formula & case & method & remark & result \\
\hline
amorphous InGaZnO$_{4}$ cooled from the melt at 3 K/ps & metal with a share of the trapped electrons at an O vacancy holding one H (charge -1; with two electrons trapped on metals) & HSE06 ΔSCF on r2SCAN geometries & not checked against measurements; a learned potential made the glass; without the cell's charged background, about 0.2 eV higher per unit of positive charge; some sites may ionize in a larger cell; some sites include a lasting rearrangement of the glass; most sites are probably less stable than at charge +1 & In 3d XPS binding-energy shift from the element's average in the defect-free film (mean over the 6 sites 3-fold coordinated by O) -0.30 eV; In 3d XPS binding-energy shift from the element's average in the defect-free film (mean over the 6 sites 4-fold coordinated by O) -0.48 eV; In 3d XPS binding-energy shift from the element's average in the defect-free film (mean over the 6 sites 5-fold coordinated by O) -0.45 eV \\
cubic ZnSe & indium–vacancy complex (In$_\text{Zn}$–V$_\text{Zn}$), charge -1, atom: In with 4 Se at 2.53 to 2.62 Å, part of the defect & HSE06 ΔSCF on r2SCAN geometries & such values missed their lab check, which had only other elements & In 3d core-level binding energy shift relative to substitutional In on the Zn site in charge state +1 -0.80 eV \\